Computed values

Q: What does HSE06-D3(BJ)//r2SCAN+rVV10 give for the reaction O-H* + InCp → O-In* + CpH (first ligand exchange) on hydroxylated m-HfO<sub>2</sub>(-111) (2.3 terminal OH nm⁻², 2.3 bridging OH nm⁻²) (cell area 1.31 nm²) (remark: not checked against measurements; other bonds change too)?
A: The energy of the separated products relative to the separated reactants is 0.01 eV, the energy change on going from infinitely separated reactants to surface-bound products, before any desorb is -0.66 eV and the gaseous product desorption energy is 0.67 eV.

Task: estimate the optB88-vdW//rev-vdW-DF2 result for the reaction Cu(dmap)* + H* → Cu* + Hdmap* on Al/Cu-terminated η2-CuAl(001) (axes b < c < a) (Hdmap: 1-dimethylamino-2-propanol, dmap: 1-dimethylamino-2-propoxide) (remark: this method puts whole depositions too far uphill).
Answer: energy of reaction with all species adsorbed separately 1.20 eV

Task: estimate the RPBE//rev-vdW-DF2 result for the reaction N2H4* → 2 NH2* on Ru(10-15) precovered with 1.8 acac per nm² (1.69 nm² cell, acac: acetylacetonate) (remark: not checked against measurements).
Answer: energy of reaction with all species adsorbed separately -1.78 eV

Q: What does r2SCAN+rVV10//rev-vdW-DF2 give for the decomposition of surface-bound CF<sub>3</sub>CHO to surface-bound CF<sub>3</sub>CO and hydrogen adatom on Ir(100) (remark: not checked against measurements)?
A: The energy of reaction with all species adsorbed separately is -0.93 eV.

Task: estimate the rev-vdW-DF2 on r2SCAN+rVV10 geometries result for the reaction Si-Si + H2S → Si-SH + H-Si of one molecule with one Si-Si bond in silicon (amorphous, hydrogenated, 10 at.% H, cell formula H<sub>12</sub>Si<sub>108</sub>) (at one 2.45 Å bond picked for a low product, with the attacked Si bonded to 1 H and 3 Si, and the leaving Si to 4 Si at angles of 109°, 119° and 122° to the bond) (remark: the same calculation in r2SCAN+rVV10 missed its lab check on reaction energies; a learned potential made the glass; some cells of the glass have a lower form; includes a settling of the glass itself).
Answer: product-state energy with the free molecule plus empty glass as the zero of energy (negative = more stable) -1.75 eV

Task: estimate the rev-vdW-DF2 result for the reaction Al(N(CH3)2)(CH3)2* → Al(N(CH3)2)(CH3)* + CH3* on Al-terminated D023-ZrAl3(110) (remark: this method puts whole depositions too far uphill).
Answer: energy of reaction with all species adsorbed separately -0.10 eV

Q: What does rev-vdW-DF2 give for the reaction HfCp2N* + H* → HfCpN* + CpH* on Hf/N-terminated HfN(100) (remark: this method puts whole depositions too far uphill; an adsorbate's ring lies on the surface, and has nearly left its metal)?
A: The energy of reaction with all species adsorbed separately is 0.69 eV.

Task: estimate the rev-vdW-DF2 result for the reaction SiH<sub>2</sub>I<sub>2</sub>* → SiH<sub>2</sub>I* + I* on Si-terminated PtSi(011) (axes b < a < c) precovered with 15.8 Si per nm² (supercell area of 1.58 nm²) (remark: not checked against measurements; the surface itself rearranges; the layer rearranges into a lower form than its reference; the search may have missed a lower arrangement of the layer).
Answer: energy of reaction with all species adsorbed separately -1.37 eV

Task: estimate the r2SCAN+rVV10//rev-vdW-DF2 result for H loss from CCHCHCHC* to give CCHCCHC* and H* on the Si-terminated (210) facet of TiSi (axis convention b < c < a) (remark: not checked against measurements).
Answer: energy of reaction with all species adsorbed separately 0.37 eV

Q: What does HSE06-D3(BJ)//r2SCAN+rVV10 give for the etch step (*Br)(*SbH)GaBr2 → the surface without it + GaBr3(g) (GaBr3 leaving; once the site has reacted with 3 HBr) on adsorbate-free GaSb(110) (1.58 nm² supercell) (remark: not checked against measurements)?
A: The overall reaction energy to the desorbed products is 1.80 eV.

Task: estimate the HSE06-D3(BJ)//r2SCAN+rVV10 with a ωB97M-V cluster correction result for the reaction F* + H* → HF(g) (recombinative desorption) at the two atoms of one dimer (Ge-F and Ge-H) on otherwise Cl-covered Ge(001)-2×1 (2.56 nm² cell) (remark: not checked against measurements).
Answer: reaction energy with products at infinite separation 1.60 eV, ΔE<sub>r</sub> to the adsorbed product state, prior to desorption 0.97 eV and product desorption energy 0.63 eV

Task: estimate the optB88-vdW//rev-vdW-DF2 result for the reaction Ti(CH3)2(Cp)* → Ti(CH3)2* + (Cp)* on Si/Ti-terminated C54-TiSi2(131) (axes a < b < c) (remark: this method puts whole depositions too far uphill).
Answer: energy of reaction with all species adsorbed separately -0.49 eV

Q: What does r2SCAN+rVV10//rev-vdW-DF2 give for the reaction CCCHC(C)O* → CCCHCC* + O* on Al/Cu-terminated θ-CuAl2(101) (remark: not checked against measurements)?
A: The energy of reaction with all species adsorbed separately is -0.78 eV.

Task: estimate the RPBE//rev-vdW-DF2 result for the reaction Cu(hfac)2* + O* → Cu(hfac)* + CF3C(O)2CHC(CF3)O* on Cu(111) (hfac: hexafluoroacetylacetonate) (remark: this method puts whole depositions too far uphill).
Answer: energy of reaction with all species adsorbed separately 0.17 eV

Q: What does HSE06-D3(BJ)//r2SCAN+rVV10 give for the reaction N-AlEt2* + NH2 → N-AlEt(NH2)* + Et (ligand's substitution by a radical; following N-H* + AlEt3 → N-AlEt2* + C2H6; the grafted Al is bonded to one N and one NH2 of the surface) on AlN(10-10) surface with every top-layer Al capped by one NH<sub>2</sub> and every top-layer N capped by one H (0.93 nm² supercell) (remark: not checked against measurements)?
A: The overall reaction energy, from separated reactants to separated products is -1.55 eV.

Q: What does optB88-vdW//rev-vdW-DF2 give for the reaction cyclo[CH2CH2CH2CHCHCH]* → chd* + H* on Rh(100) (chd: 1,3-cyclohexadiene) (remark: not checked against measurements)?
A: The energy of reaction with all species adsorbed separately is -0.31 eV.

Task: estimate the rev-vdW-DF2//r2SCAN+rVV10 result for the reaction SiHCl* → SiH* + Cl* (decomposition of an adsorbed fragment; the group's Cl moves to a surface Si atom that is two bonds from its site) bridging the two atoms of one dimer (Si and Si) on otherwise clean Si<sub>0.5</sub>Ge<sub>0.5</sub>(001)-(2×1) coherently strained to Si (−2.0% strain) (2.36 nm² supercell) (remark: not checked against measurements; one random arrangement of the alloy).
Answer: reaction energy -0.05 eV

Q: What does HSE06-D3(BJ)//r2SCAN+rVV10 give for the reaction CH3* + H* → CH4(g) (recombinative desorption) at two neighbouring top atoms (C-CH3 and C-H) on otherwise hydrogen-terminated diamond (111) (cell area 0.88 nm²) (remark: not checked against measurements)?
A: The reaction energy ΔE with the products at infinite separation is 3.37 eV.

Task: estimate the r2SCAN on r2SCAN+rVV10 geometries result for the reaction Te-O + HF → Te-F + H-O of one molecule with one Te-O bond in amorphous-phase TeO<sub>2</sub> (for cleavage of one 2.13 Å bond selected for a low transition-state energy, where the attacked Te has 4 O neighbors and the departing O has 2 Te neighbors, with an Te–O–Te angle of 112°) (remark: the same calculation in r2SCAN+rVV10 missed its lab check on reaction energies; a learned potential made the glass; the molecule splits at another bond first).
Answer: product-state energy with the free molecule plus empty glass as the zero of energy (negative = more stable) -0.61 eV

Task: estimate the r2SCAN+rVV10 result for the reaction H2(g) + Cl* → H* + HCl(g) (exchange with a surface group; the molecule's H atom bonds to the surface group's Cl atom, and the rest of the molecule stays on the surface) at a surface Al atom on otherwise unpassivated AlSb(110) surface (neighbouring Sb site occupied by H, cell area 1.61 nm²) (remark: not checked against measurements).
Answer: overall reaction energy, from separated reactants to separated products 1.58 eV

Q: What does HSE06-D3(BJ)//r2SCAN+rVV10 with a CCSD(T) cluster correction give for the reaction O-GaMe2* + MeNH2 → O-GaMe(NHMe)* + CH4 (co-reactant's ligand exchange; following O-H* + GaMe3 → O-GaMe2* + CH4; the grafted Ga is bonded to one O and one OH of the surface) on SiO<sub>2</sub>(101) (α-cristobalite, 4.9 single silanols/nm²) (cell area 1.63 nm²) (remark: not checked against measurements)?
A: The energy of the separated products relative to the separated reactants is -0.33 eV, the energy change on going from infinitely separated reactants to surface-bound products, before any desorb is -0.45 eV and the gaseous product desorption energy is 0.12 eV.

Task: estimate the r2SCAN+rVV10//rev-vdW-DF2 result for the reaction SiH3CH3* → CH3* + SiH3* on Ni-terminated δ-Ni2Si(100) (axes b < a < c) precovered with 5.7 CO per nm² (supercell area of 1.05 nm²) (remark: not checked against measurements; the layer rearranges into a higher form than its reference, and a lower one may exist).
Answer: energy of reaction with all species adsorbed separately 0.30 eV

Task: estimate the HSE06-D3(BJ)//r2SCAN+rVV10 result for the ligand transfer F* + SiBr4 → Br* + SiFBr3, which hands Br to a top Al atom (originally bonded to 3 O and 3 F) on fluorinated (0001)-oriented alpha-phase Al<sub>2</sub>O<sub>3</sub>, fluorine areal density 15.3×10¹⁴ cm⁻² (1.37 nm² supercell) (remark: not checked against measurements; a surface atom is also pulled from its site; the product has a lower form).
Answer: net reaction energy including product desorption, relative to the separated reactants 2.28 eV and E<sub>des</sub> of the gaseous product 0.54 eV

Q: What does r2SCAN+rVV10//rev-vdW-DF2 give for the reaction ScBr3* + SiH3* → ScBr2* + SiH3Br* on Sc/Si-terminated ScSi(010) (axes c < a < b) (remark: this method puts whole depositions too far uphill)?
A: The energy of reaction with all species adsorbed separately is 1.75 eV.

Task: estimate the r2SCAN on r2SCAN+rVV10 geometries result for the reaction Si-C + H2S → Si-SH + H-C of one molecule with one Si-C bond in non-crystalline silicon oxycarbide containing 9 atom % C but no H (simulation cell Si<sub>42</sub>C<sub>10</sub>O<sub>64</sub>) (site-averaged over 3 representative bonds) (remark: the same calculation in r2SCAN+rVV10 missed its lab check on reaction energies; the glass is a bond-switching model; many such bonds gave no path).
Answer: product-state energy with the free molecule plus empty glass as the zero of energy (negative = more stable) 1.44 eV

Task: estimate the r2SCAN+rVV10//rev-vdW-DF2 result for the reaction CH3C(CH2)CH2* → tmm* + H* on Al-terminated Ni2Al3(10-11) (tmm: trimethylenemethane) (remark: not checked against measurements).
Answer: energy of reaction with all species adsorbed separately -0.67 eV

Task: estimate the RPBE//rev-vdW-DF2 result for the reaction Ru(Me-amd)2(CO)2* → Ru(Me-amd)2(CO)* + CO* on Al/Ru-terminated RuAl(110) (Me-amd: N,N'-dimethylacetamidinate) (remark: this method puts whole depositions too far uphill).
Answer: energy of reaction with all species adsorbed separately -0.82 eV

Q: What does r2SCAN on r2SCAN+rVV10 geometries give for the reaction Si-CH3 + HBr → Si-Br + CH4 of one molecule with one Si-CH3 bond in porous organosilicate glass (SiCOH) with two methyl groups to three Si (modelled as Si27C18O45H54) (lowest found in a search over such bonds) (remark: the same calculation in r2SCAN+rVV10 missed its lab check on reaction energies; the glass is a bond-switching model)?
A: The final-state energy relative to the free reactant molecule and pristine glass (by-product in the gas phase, negative if exoergic) is -1.04 eV.

Q: What does r2SCAN+rVV10 give for the reaction Sb(CH3)3(g) → Sb(CH3)2* + CH3* (dissociative adsorption) at the two atoms of one dimer (bare As and bare As) on adsorbate-free c(4×4)β GaAs(001) (for the centre dimer of a block in a cell of 1.28 nm²) (remark: not checked against measurements; one fragment hasn't reached its own site; other bonds change too)?
A: The reaction energy ΔE, separated reactants → product is 0.30 eV.

Task: estimate the rev-vdW-DF2 result for the reaction SiHI2* → SiHI* + I* on Co/Si-terminated CoSi2(110) (remark: not checked against measurements).
Answer: energy of reaction with all species adsorbed separately -0.24 eV

Q: What does r2SCAN+rVV10 give for the reaction Mg-O + HF → Mg-F + H-O of one molecule with one Mg-O bond in amorphous-phase CaMgSi<sub>2</sub>O<sub>6</sub> (single representative site, r(Mg–O) = 1.97 Å, 4 O on the attacked Mg, 1 Si + 2 Mg on the leaving O, angles to the bond 112°/125°) (remark: this method missed its lab check on reaction energies; a learned potential made the glass; other bonds change too; the search is unsure in glasses with a metal; the molecule falls apart with no barrier; the attacked bond doesn't fully break)?
A: The product-state energy with the free molecule plus empty glass as the zero of energy (negative = more stable) is -0.41 eV.

Task: estimate the rev-vdW-DF2 result for cleavage of SiH<sub>2</sub>I<sub>2</sub>* into SiH<sub>2</sub>I* + I* on a tetragonal WSi<sub>2</sub>(112) slab terminated by Si and pre-covered by 4.0 N(CH<sub>3</sub>)<sub>2</sub> per nm² (supercell area of 1.24 nm²) (remark: not checked against measurements).
Answer: energy of reaction with all species adsorbed separately -0.92 eV